{"compound": "VMn2SbO6", "space_group": "Pnma, #62", "method": "HSE06 hybrid DFT", "narrowing of the HSE06 gap on aligning the spins [eV]": 0.33, "HSE06 gap with parallel spins [eV]": 2.97}